[r²SCAN+rVV10] clean Cu(111), O atom (bonded to C, and to 2 Cu of the surface) of intact adsorbed HCHO, surface coverage 1.14 nm⁻²: d(O–C) = 1.34 Å, shortest O–Cu bond length to the surface = 2.05 Å, longest O–Cu bond length to the surface = 2.06 Å, height relative to the topmost heavy atom of the surface before adsorption = 1.6 Å
[PBEsol at r²SCAN's lattice] beta-Si3N4 (P63/m), C on Si's site next to interstitial O, charge -2, C1 symmetry (remark: further local modes may be missing): length of the defect's O-C bond = 1.230 Å
[r²SCAN+rVV10] clean TiN(100) slab, O atom (bonded to C, and to Ti of the surface; accepting an H bond from O) of intact adsorbed acetylacetone (enol), surface coverage 0.86 nm⁻²: d(O–C) = 1.35 Å, O–Ti bond length to the surface = 2.00 Å, d(H···A) of the H-bond accepted from O = 1.73 Å, height relative to the topmost heavy atom of the surface before adsorption = 2.0 Å
[r²SCAN+rVV10] amorphous SiO2 with 4.1 OH per nm², O atom (in C4H11O2Si; bonded to C and Si) of the adsorbed product of the step O-Si(nPr)(OMe)2* + H2O → O-Si(nPr)(OH)(OMe)* + MeOH (earlier: Si(nPr)(OMe)3 binds at O-H and loses OMe as MeOH), coverage 0.69 per nm² (remark: one small patch, and a learned potential made the glass; the surface is metastable, as it has a lower form; the product may have lower forms): d(O–C) = 1.42 Å, d(O–Si) = 1.62 Å, height relative to the topmost heavy atom of the surface before adsorption = 2.2 Å
[r²SCAN+rVV10] clean Mo(110), O atom (bonded to C, and to 2 Mo of the surface; one of 2 alike) of intact adsorbed CO2, surface coverage 0.89 nm⁻² (remark: at best metastable, as a reacted form is lower): d(O–C) = 1.35 Å, shortest O–Mo bond length to the surface = 2.15 Å, longest O–Mo bond length to the surface = 2.27 Å, height relative to the topmost heavy atom of the surface before adsorption = 1.8 Å
[r²SCAN+rVV10] bare amorphous InGaZnO4, O atom (in C6H15O3Si; bonded to C and Si, and to Zn of the surface) of reacted Si(OEt)4 (split into C6H15O3Si (on O and Zn) and C2H5O (on Zn)), coverage 0.86 per nm² (remark: one small patch, and a learned potential made the glass; other products may be lower): d(O–C) = 1.46 Å, d(O–Si) = 1.65 Å, O–Zn bond length to the surface = 2.10 Å, height relative to the topmost heavy atom of the surface before adsorption = -1.4 Å
[r²SCAN+rVV10] clean (0001) face of Al2O3 in the alpha phase, O atom (bonded to C, and to Al of the surface) of intact adsorbed EtCOOH, surface coverage 0.73 nm⁻² (remark: at best metastable, as a reacted form is lower): d(O–C) = 1.24 Å, O–Al bond length to the surface = 1.87 Å, height relative to the topmost heavy atom of the surface before adsorption = 2.2 Å
[r²SCAN+rVV10] bare NiAl(110), O atom (in CO; bonded to C) of reacted COS (split into CO (on Ni) and S (on Al and Ni)), coverage 1.08 per nm² (remark: other products may be lower): d(O–C) = 1.15 Å, height relative to the topmost heavy atom of the surface before adsorption = 2.9 Å
[r²SCAN+rVV10] Ru(0001) with one hcp-bound O atom per four top-layer Ru atoms (2×2 periodicity), O atom (bonded to C and Si, and to Ru of the surface; one of 2 alike) of intact adsorbed Si(OEt)4, surface coverage 0.99 nm⁻²: d(O–C) = 1.45 Å, d(O–Si) = 1.64 Å, O–Ru bond length to the surface = 2.49 Å, height relative to the topmost heavy atom of the surface before adsorption = 1.4 Å
[r²SCAN+rVV10] structurally distorted (100)-oriented cubic TaN with a bare surface, O atom (in CO; bonded to C, and to Ta of the surface) of reacted CO (turned into CNO (with N from the slab, on Ta)), surface coverage 0.65 nm⁻² (remark: the thin slab distorts; the surface is metastable, as it has a lower form; includes a rearrangement of the slab; other products may be lower): d(O–C) = 1.21 Å, O–Ta bond length to the surface = 2.33 Å, height relative to the topmost heavy atom of the surface before adsorption = 1.6 Å
[r²SCAN+rVV10] hydroxylated (001) surface of monoclinic HfO2 with 7.6 bridging OH groups per nm², O atom (in C5H7O2; bonded to C; accepting 2 H bonds from O) of reacted acetylacetone (enol) (split into C5H7O2 (on Hf) and H (on O)), surface coverage 0.95 nm⁻² (remark: other products may be lower): d(O–C) = 1.26 Å, shortest H-bond length H···A (accepted from O) = 1.60 Å, height relative to the topmost heavy atom of the surface before adsorption = 2.1 Å
[RPBE at r²SCAN's lattice] 4H-SiC, Cl atom occupying a C lattice site next to interstitial O, 4H polytype, +3 charge state, C1 symmetry (remark: the structure may be metastable in r2SCAN): length of the defect's O-C bond = 1.436 Å